[r2SCAN with HSE06 band edges] zinc-blende aluminum monophosphide (#216), point defect Pd_i, under the most favourable growth conditions for the dopant, Δμ_Pd = -0.74 eV relative to the elemental phase (remark: a lower state may be missing; not checked against measurements): formation energy in the +2 charge state with the Fermi level at the valence band maximum = 1.15 eV, formation energy in the 0 charge state with the Fermi level at the valence band maximum = 1.53 eV, formation energy ΔEf with the Fermi level at the center of the bandgap = 1.53 eV
[r2SCAN+rVV10 with HSE06 band edges] tellurobismuthite (dibismuth tritelluride), point defect Gd_Bi, at the chemical-potential limit giving the lowest formation energy, Δμ(Gd) = -3.52 eV, Δμ(Bi) = 0 eV (elemental references) (remark: the guest's 4f shell is frozen; not checked against measurements): formation energy in the +2 charge state with the Fermi level at the valence band maximum = 1.13 eV, formation energy in the 0 charge state with the Fermi level at the valence band maximum = 0.23 eV, formation energy ΔEf with the Fermi level at the center of the bandgap = 0.23 eV
[r2SCAN with HSE06 band edges] silicon carbodiimide nitride (#41), point defect Ag_Si, μ_Ag = 0 eV and μ_Si = -2.98 eV, referenced to the elements (remark: the host itself is unstable; the chemical potentials are unsure; not converged with the cell's size; an unsure finite-size correction; not checked against measurements): formation energy in the +3 charge state with the Fermi level at the valence band maximum = 4.66 eV, formation energy in the -3 charge state with the Fermi level at the valence band maximum = 14.25 eV
[HSE06] rhombohedral lithium metaniobate (#161), point defect Cl_i, using elemental reference phases for the atomic chemical potentials (remark: a lower state may be missing; the guest may have taken a host atom's site; an unsure finite-size correction; not checked against measurements): formation energy in the +5 charge state with the Fermi level at the valence band maximum = -5.94 eV
[r2SCAN with HSE06 band edges] Aurivillius-phase SrBi2Ta2O9 (Cmc21), Gd on Sr's site, in the growth that favours it most, with chemical potentials relative to the elements of -6.62 eV for Gd and -5.08 eV for Sr (remark: the guest's 4f shell is frozen; not checked against measurements): formation energy in the +1 charge state with the Fermi level at the valence band maximum = -2.46 eV, formation energy ΔEf with the Fermi level at the center of the bandgap = -0.57 eV
[r2SCAN with HSE06 band edges + a polaron self-interaction correction] rutile magnesium difluoride (#136), point defect Be_Mg, at the chemical-potential limit giving the lowest formation energy, Δμ(Be) = -8.34 eV, Δμ(Mg) = -9.34 eV (elemental references) (remark: not checked against measurements): formation energy in the +1 charge state with the Fermi level at the valence band maximum = -0.84 eV
[r2SCAN+rVV10 with HSE06 band edges] Ge4SeS3 (#2), point defect Cu_Ge, ordered alloy, Wyckoff 2i, coordinated by 2 S and 1 Se at an average distance of 2.48 Å, most favourable growth limit, chemical potentials relative to the elemental phases of -0.37 eV (Cu) and 0 eV (Ge) (remark: not checked against measurements): formation energy in the 0 charge state with the Fermi level at the valence band maximum = 1.03 eV, formation energy in the -1 charge state with the Fermi level at the valence band maximum = 1.28 eV, formation energy in the -2 charge state with the Fermi level at the valence band maximum = 3.17 eV, formation energy in the -3 charge state with the Fermi level at the valence band maximum = 4.25 eV, formation energy ΔEf with the Fermi level at the center of the bandgap = 0.47 eV
[r2SCAN with HSE06 band edges] Al8SbAs7 (#216), point defect C_Sb, ordered alloy, under the most favorable growth conditions for the defect, Δμ_C = 0 eV and Δμ_Sb = -0.16 eV relative to the elemental phases (remark: not checked against measurements): formation energy in the -1 charge state with the Fermi level at the valence band maximum = 1.43 eV, formation energy ΔEf with the Fermi level at the center of the bandgap = 0.60 eV
[r2SCAN with HSE06 band edges] c-boron nitride, point defect Pd_i, under the most favourable growth conditions for the dopant, Δμ_Pd = 0 eV relative to the elemental phase (remark: a lower state may be missing; not converged with the cell's size; not checked against measurements): formation energy in the 0 charge state with the Fermi level at the valence band maximum = 18.72 eV, formation energy in the -1 charge state with the Fermi level at the valence band maximum = 23.88 eV, formation energy in the -2 charge state with the Fermi level at the valence band maximum = 28.44 eV, formation energy ΔEf with the Fermi level at the center of the bandgap = 18.72 eV
[r2SCAN+rVV10 with HSE06 band edges] 2H-MoSe2 (P63/mmc), vanadium (V, which isn't a vacancy) on Mo's site, in the growth that favours it most, with chemical potentials relative to the elements of -2.57 eV for V and -2.25 eV for Mo (remark: not converged with the cell's size; not checked against measurements): formation energy in the 0 charge state with the Fermi level at the valence band maximum = 0.35 eV
[r2SCAN+rVV10 with HSE06 band edges + a hydrogenic model with r2SCAN's band mass] GaAlSb2 (#115), point defect Si_Al, ordered alloy, under the most favorable growth conditions for the defect, Δμ_Si = 0 eV and Δμ_Al = -0.48 eV relative to the elemental phases (remark: not converged with the cell's size; not checked against measurements): formation energy in the 0 charge state with the Fermi level at the valence band maximum = 1.16 eV
[r2SCAN with HSE06 band edges] anosovite-type tritantalum pentanitride, point defect Ag_Ta, 8f position, 6-fold N coordination at mean distance 2.09 Å, chemical potentials vs the elements: Ag 0 eV, Ta -1.68 eV (remark: not checked against measurements): formation energy in the -3 charge state with the Fermi level at the valence band maximum = 11.50 eV, formation energy in the -4 charge state with the Fermi level at the valence band maximum = 13.13 eV, formation energy ΔEf with the Fermi level at the center of the bandgap = 6.97 eV
[r2SCAN with HSE06 band edges] rhombohedral YOF (R-3m), Rh on Y's site, in the growth that favours it most, with chemical potentials relative to the elements of 0 eV for Rh and -7.6 eV for Y (remark: not checked against measurements): formation energy in the +3 charge state with the Fermi level at the valence band maximum = -1.68 eV, formation energy in the +2 charge state with the Fermi level at the valence band maximum = -1.31 eV, formation energy in the +1 charge state with the Fermi level at the valence band maximum = 0.43 eV, formation energy in the 0 charge state with the Fermi level at the valence band maximum = 2.69 eV, formation energy in the -1 charge state with the Fermi level at the valence band maximum = 5.60 eV, formation energy in the -2 charge state with the Fermi level at the valence band maximum = 9.36 eV
[HSE06] cassiterite (tin(IV) oxide), point defect Al_Sn, using elemental reference phases for the atomic chemical potentials (remark: not converged with the cell's size; not checked against measurements): formation energy in the +3 charge state with the Fermi level at the valence band maximum = -2.63 eV
[r2SCAN with HSE06 band edges] zinc-blende ZnS, point defect Zr_Zn, at the chemical-potential limit giving the lowest formation energy, Δμ(Zr) = -1.83 eV, Δμ(Zn) = -0.07 eV (elemental references) (remark: not checked against measurements): formation energy in the +2 charge state with the Fermi level at the valence band maximum = -1.61 eV, formation energy in the +1 charge state with the Fermi level at the valence band maximum = 0.15 eV, formation energy in the 0 charge state with the Fermi level at the valence band maximum = 2.80 eV, formation energy in the -1 charge state with the Fermi level at the valence band maximum = 6.51 eV, formation energy in the -2 charge state with the Fermi level at the valence band maximum = 10.35 eV, formation energy ΔEf with the Fermi level at the center of the bandgap = 1.77 eV
[r2SCAN with HSE06 band edges] tungstia (#14), point defect Pd_i, under the most favourable growth conditions for the dopant, Δμ_Pd = 0 eV relative to the elemental phase (remark: not converged with the cell's size; a lower state may be missing; not checked against measurements): formation energy in the 0 charge state with the Fermi level at the valence band maximum = 2.57 eV
[r2SCAN with HSE06 band edges] Zn4SeS3 (P-43m), interstitial C, an ordered alloy, in the growth that favours it most, with chemical potentials relative to the elements of 0 eV for C (remark: a lower state may be missing; not checked against measurements): formation energy in the +2 charge state with the Fermi level at the valence band maximum = 3.46 eV, formation energy in the +1 charge state with the Fermi level at the valence band maximum = 3.85 eV, formation energy in the 0 charge state with the Fermi level at the valence band maximum = 5.00 eV, formation energy in the -1 charge state with the Fermi level at the valence band maximum = 7.31 eV, formation energy in the -2 charge state with the Fermi level at the valence band maximum = 10.54 eV, formation energy ΔEf with the Fermi level at the center of the bandgap = 5.00 eV
[r2SCAN with HSE06 band edges] rhombohedral barium metatitanate, point defect Si_O, at the chemical-potential limit giving the lowest formation energy, Δμ(Si) = -0.73 eV, Δμ(O) = -5.09 eV (elemental references) (remark: an unsure finite-size correction; not checked against measurements): formation energy in the +6 charge state with the Fermi level at the valence band maximum = -13.35 eV, formation energy ΔEf with the Fermi level at the center of the bandgap = -1.47 eV
[r2SCAN+rVV10 with HSE06 band edges] MgZnSe2 (#115), point defect Ru_i, ordered alloy, under the most favorable growth conditions for the defect, Δμ_Ru = 0 eV relative to the elemental phase (remark: a lower state may be missing; not checked against measurements): formation energy in the +2 charge state with the Fermi level at the valence band maximum = 0.57 eV, formation energy in the +1 charge state with the Fermi level at the valence band maximum = 1.78 eV, formation energy in the 0 charge state with the Fermi level at the valence band maximum = 3.67 eV, formation energy in the -1 charge state with the Fermi level at the valence band maximum = 6.56 eV, formation energy ΔEf with the Fermi level at the center of the bandgap = 3.25 eV
[HSE06] PbZrO3 (Pbam), interstitial Ru, with the pure elements as reservoirs (remark: a lower state may be missing; an unsure finite-size correction; a hybrid suits this metal reservoir poorly; not checked against measurements): formation energy in the +5 charge state with the Fermi level at the valence band maximum = -5.39 eV
[HSE06] alpha-quartz GeO2 (P3121), Rh on Ge's site, with the pure elements as reservoirs (remark: not converged with the cell's size; a hybrid suits this metal reservoir poorly; not checked against measurements): formation energy in the +4 charge state with the Fermi level at the valence band maximum = 1.48 eV
[HSE06] HfO2 (P42/nmc), Er on Hf's site, with the pure elements as reservoirs (remark: a hybrid suits this metal reservoir poorly; the guest's 4f shell is frozen; not checked against measurements): formation energy in the +1 charge state with the Fermi level at the valence band maximum = 0.72 eV
[r2SCAN with HSE06 band edges + a polaron self-interaction correction] zeta-diniobium pentoxide, point defect Br_O, Wyckoff site 4e with 2 Nb neighbors at an average distance of 1.93 Å, under the growth conditions most favorable to the defect, Δμ_Br = -1.08 eV and Δμ_O = -3.19 eV relative to the elemental phases (remark: not checked against measurements): formation energy in the 0 charge state with the Fermi level at the valence band maximum = 2.34 eV
[r2SCAN with HSE06 band edges] InAl3As4 (#215), point defect Pt_Al, ordered alloy, under the most favorable growth conditions for the defect, Δμ_Pt = -1.24 eV and Δμ_Al = -0.98 eV relative to the elemental phases (remark: not checked against measurements): formation energy in the +3 charge state with the Fermi level at the valence band maximum = 2.79 eV, formation energy in the +2 charge state with the Fermi level at the valence band maximum = 2.30 eV, formation energy in the +1 charge state with the Fermi level at the valence band maximum = 2.15 eV, formation energy in the -1 charge state with the Fermi level at the valence band maximum = 3.77 eV, formation energy in the -2 charge state with the Fermi level at the valence band maximum = 5.51 eV, formation energy in the -3 charge state with the Fermi level at the valence band maximum = 7.80 eV
[r2SCAN with HSE06 band edges] GaAl7N8 (Cm), C on Al's site, an ordered alloy, on the 4b site with 4 N neighbours at a mean 1.89 Å, in the growth that favours it most, with chemical potentials relative to the elements of 0 eV for C and -2.23 eV for Al (remark: an unsure finite-size correction; not checked against measurements): formation energy in the -3 charge state with the Fermi level at the valence band maximum = 20.06 eV
[r2SCAN with HSE06 band edges + a polaron self-interaction correction] MgZnO2 (#26), point defect N_i, ordered alloy, under the most favorable growth conditions for the defect, Δμ_N = -1.03 eV relative to the elemental phase (remark: a lower state may be missing; not checked against measurements): formation energy in the +2 charge state with the Fermi level at the valence band maximum = 2.20 eV
[r2SCAN with HSE06 band edges] monoclinic zirconium(IV) oxide (#14), point defect La_Zr, at the chemical-potential limit giving the lowest formation energy, Δμ(La) = -8 eV, Δμ(Zr) = -9.04 eV (elemental references) (remark: not checked against measurements): formation energy in the +1 charge state with the Fermi level at the valence band maximum = 1.86 eV
[r2SCAN with HSE06 band edges + a hydrogenic model with r2SCAN's band mass] Ga7AlAs8 (#216), point defect Zn_Al, ordered alloy, under the most favorable growth conditions for the defect, Δμ_Zn = -0.22 eV and Δμ_Al = -1.03 eV relative to the elemental phases (remark: not checked against measurements): formation energy in the 0 charge state with the Fermi level at the valence band maximum = 0.55 eV
[r2SCAN with HSE06 band edges] Al7BN8 (#8), point defect Ti_i, ordered alloy, under the most favorable growth conditions for the defect, Δμ_Ti = -1.89 eV relative to the elemental phase (remark: a lower state may be missing; the host itself is unstable; the chemical potentials are unsure; not checked against measurements): formation energy in the 0 charge state with the Fermi level at the valence band maximum = 4.57 eV, formation energy in the -1 charge state with the Fermi level at the valence band maximum = 8.27 eV, formation energy in the -2 charge state with the Fermi level at the valence band maximum = 12.02 eV
[HSE06] cuprite (red copper oxide), point defect Mn_i, using elemental reference phases for the atomic chemical potentials (remark: a lower state may be missing; a hybrid suits this metal reservoir poorly; not checked against measurements): formation energy in the +2 charge state with the Fermi level at the valence band maximum = -0.35 eV
[r2SCAN with HSE06 band edges] β-moly disilicide (#180), point defect Pt_i, under the most favourable growth conditions for the dopant, Δμ_Pt = -1.04 eV relative to the elemental phase (remark: an unsure finite-size correction; a lower state may be missing; the defect may not keep this charge in a larger cell; not checked against measurements): formation energy in the -3 charge state with the Fermi level at the valence band maximum = 6.97 eV, formation energy in the -4 charge state with the Fermi level at the valence band maximum = 7.95 eV
[r2SCAN+rVV10 with HSE06 band edges] rock-salt PbSe (Fm-3m), B on Pb's site, in the growth that favours it most, with chemical potentials relative to the elements of -0.15 eV for B and -1.01 eV for Pb (remark: not checked against measurements): formation energy in the +1 charge state with the Fermi level at the valence band maximum = 1.22 eV, formation energy ΔEf with the Fermi level at the center of the bandgap = 1.58 eV